Simulation summary

- TiPtSiGe (Pmc21), +4.5% biaxial strain in the (001) plane: r²SCAN length of lattice vector a 3.530 Å, cell length b 6.767 Å, unit cell dimension c 5.616 Å, density 8.508 g/cm3, mean nearest-neighbour (NN) spacing 2.510 Å, shortest Pt nearest-neighbour distance 2.420 Å
- Ta$_2$Nb$_2$CN$_3$ (P4/mmm), at a pressure of 8 GPa: r²SCAN length of lattice vector a 4.392 Å, unit cell dimension c 4.388 Å, density 11.81 g/cm3, mean nearest-neighbour (NN) spacing 2.194 Å, shortest Ta nearest-neighbour distance 2.194 Å, d$_{max}$ from Ta to its first coordination shell 2.196 Å